DFT results

We ran DFT (LDA) on zinc-blende SnGe (remark: doubtful) and found that its D(E) averaged from about 0.2 eV below to about 0.2 eV above EF is 0.020 states/eV per atom. When In3 Rh1 (Pm-3m) is calculated with DFT (r2SCAN), the crystal density is 9.405 g/cm³, the average distance from each atom to its closest neighbor is 3.034 angstrom, the unit-cell edge length a is 4.291 angstrom and the avg. NN distance at the In site (12 neighbors) is 3.034 angstrom. We ran EAM (force field) on B2 cobalt monoaluminide (Pm-3m) (uniaxial [110] strain of +1.5%) and found that its strain energy is 2.104 meV per atom and its σ (uniaxial, tension positive) is 4.169 GPa. When Al4 P1 Sb3 (P-43m) is calculated with DFT-PBEsol, the crystal density is 3.898 g/cm³, the average distance from each atom to its closest neighbor is 2.518 angstrom, the unit-cell edge length a is 5.989 angstrom, the average distance between Sb and its 4 nearest neighbours is 2.649 angstrom and the average distance between P and its 4 nearest neighbours is 2.439 angstrom.